First-principles data

Calculations on O5Ta2 (010) (Pmmn, orthorhombic) (t_film = 6.6 Å) with PBE yield an electron affinity of 3.66 eV. When O5Ta2 (phase not stated) is measured, the electron affinity is 3.3 eV.

With LDA, we obtain for the (11-20) surface of MgCdTe2 (P3m1) (6.8 Å film) an electron affinity of 3.65 eV.

With HSEsol, we obtain for InN5Sc4 (110) (C2/m, monoclinic) (t_film = 12.1 Å) an electron affinity of 2.73 eV.

With HSE06@PBE, we obtain for LaO4Ta (100) (I-4m2, tetragonal) (t_film = 4.0 Å) an electron affinity of 1.97 eV.

With PBEsol, we obtain for the (11-20) facet of greenockite (CdS) (t_film = 8.4 Å) an electron affinity of 4.21 eV. In the lab, CdS (P63mc) shows an electron affinity of 4.5 eV (n-type).

Calculations on C3HfSi2 (110) (Cmc21, orthorhombic) (t_film = 14.9 Å) with r²SCAN yield an electron affinity of 3.12 eV.

With SCAN, we obtain for MgTe3Zn2 (11-20) (P3m1, trigonal) (t_film = 8.7 Å) an electron affinity of 3.20 eV.

With PBEsol, we obtain for AlAs3Ga2 (11-20) (P3m1, trigonal) (t_film = 8.0 Å) an electron affinity of 4.16 eV.